{"compound": "cubic V4Co2N", "space_group": "Fd-3m, No. 227", "method": "r²SCAN", "net moment [μB per atom]": 0.5}